First-principles data

PBEsol on HSE06 geometries gives a Ga–Ga defect pair (GaTi–GaTi) in rutile TiO2 (charge -1, spin 1/2, about C2 symmetry, nucleus: Ti with 6 O at 1.92 to 2.01 Å, 4.53 Å from the atom with the most spin, mean of 2 alike) (remark: this charge is never the stable one) an isotropic hyperfine parameter a for ⁴⁷Ti of -0.08 MHz, an A_dip(⁴⁷Ti) (A∥ = A_iso + 2A_dip) of -0.09 MHz, a CQ(⁴⁷Ti) of -18.5 MHz and a N↑ − N↓ in the atom's Voronoi cell of -0.001 electrons. DD-PBE0 on HSE06 geometries gives Hf-site Ti (TiHf) in zircon-type HfSiO4 (charge -2, spin 1, about Cs symmetry, nucleus: Ti with 8 O at 2.12 to 2.71 Å, part of the defect and with the most spin) (remark: transition-metal guests' couplings missed their lab check; much of the isotropic part may be the PAW potential's error; the orbital term is left out, and may be large) an isotropic hyperfine parameter a for ⁴⁷Ti of 44.8 MHz. HSE gives Y-site Ti (TiY) in cubic Y2O3 in Ia-3, #206 (charge 0, spin 1/2, on the Y site with 6 O at a mean 2.28 Å, about S6 symmetry, nucleus: Ti with 6 O at 2.14 to 2.16 Å, part of the defect and with the most spin) (remark: transition-metal guests' couplings missed their lab check; much of the isotropic part may be the PAW potential's error; the orbital term is left out, and may be large) an isotropic hyperfine parameter a for ⁴⁷Ti of 34.4 MHz. HSE predicts that Ti-site Pd (PdTi) in tetragonal SrTiO3 in I4/mcm, #140 (charge -2, spin 1, about Ci symmetry, nucleus: Ti with 6 O at 1.80 to 2.02 Å, 3.9 Å from the atom with the most spin, mean of 4 alike) (remark: hardly checked against measurements for such a metal; much of the isotropic part may be the PAW potential's error; some of the distortion may be the host's own; the orbital term is left out, and may be large) has an isotropic hyperfine parameter a for ⁴⁷Ti of -3.64 MHz. DD-PBE0 on HSE06 geometries predicts that Ti on Ge's site in alpha-quartz GeO2 in P3121 (charge +1, spin 1/2, about C1 symmetry, nucleus: Ti with 4 O at 1.76 to 1.99 Å, part of the defect, 1.99 Å from the atom with the most spin) (remark: transition-metal guests' couplings missed their lab check; a lower, rearranged state exists; much of the isotropic part may be the PAW potential's error; the orbital term is left out, and may be large) has an isotropic hyperfine parameter a for ⁴⁷Ti of 7.32 MHz. HSE predicts that a Ti–Y defect pair (TiAl–YAl) in AlN (charge -1, spin 1, about Cs symmetry, nucleus: Ti with 5 N at 2.04 to 2.69 Å, part of the defect and with the most spin) (remark: transition-metal guests' couplings missed their lab check; much of the isotropic part may be the PAW potential's error; the orbital term is left out, and may be large) has an isotropic hyperfine parameter a for ⁴⁷Ti of 30.2 MHz. DD-PBE0 on HSE06 geometries gives a C–Ti defect pair (CO–TiHf) in HfZrO4 in Pc, #7 (polar orthorhombic phase, Hf and Zr in alternate (001) planes, charge +1, spin 1/2, on the O site with 2 Hf and 1 Zr at a mean 2.11 Å, about C1 symmetry, nucleus: Ti with 6 O at 1.96 to 2.33 Å and 1 C at 2.02 Å, part of the defect, 2.02 Å from the atom with the most spin) (remark: transition-metal guests' couplings missed their lab check; this charge is never the stable one; much of the isotropic part may be the PAW potential's error; the orbital term is left out, and may be large) an isotropic hyperfine parameter a for ⁴⁷Ti of 0.53 MHz. HSE gives a B–Ti defect pair (BSi–TiSi) in beta-Si3N4 (charge 0, spin 1/2, about Cs symmetry, nucleus: Ti with 4 N at 1.86 to 1.96 Å, part of the defect, 1.96 Å from the atom with the most spin) (remark: transition-metal guests' couplings missed their lab check) an isotropic hyperfine parameter a for ⁴⁷Ti of 6.09 MHz and an A_dip(⁴⁷Ti) (A∥ = A_iso + 2A_dip) of -1.13 MHz. HSE predicts that a Ti–O defect pair (Ti_Hf–O_i) in monoclinic HfO2 (charge -1, spin 1/2, about C1 symmetry, nucleus: Ti with 7 O at 1.86 to 2.52 Å, part of the defect, 3.61 Å from the atom with the most spin) (remark: transition-metal guests' couplings missed their lab check; this charge is never the stable one) has an isotropic hyperfine parameter a for ⁴⁷Ti of -0.12 MHz and an A_dip(⁴⁷Ti) (A∥ = A_iso + 2A_dip) of -0.07 MHz. HSE predicts that a P–Ti defect pair (PC–TiSi) in 4H-SiC in P63mc, #186 (4H polytype, charge 0, spin 1/2, on the quasi-cubic site of C and the quasi-cubic site of Si, about Cs symmetry, nucleus: Ti with 4 C at 1.97 to 2.40 Å, 1 P at 2.36 Å and 1 Si at 2.63 Å, part of the defect and with the most spin) (remark: transition-metal guests' couplings missed their lab check; not fully relaxed; much of the isotropic part may be the PAW potential's error; the orbital term is left out, and may be large) has an isotropic hyperfine parameter a for ⁴⁷Ti of 29.3 MHz. HSE predicts that a B–Ti defect pair (BMg–TiMg) in MgO (charge +1, spin 1, about C1 symmetry, nucleus: Ti with 6 O at 2.08 to 2.25 Å, part of the defect and with the most spin) (remark: transition-metal guests' couplings missed their lab check; much of the isotropic part may be the PAW potential's error; the orbital term is left out, and may be large) has an isotropic hyperfine parameter a for ⁴⁷Ti of 37.5 MHz.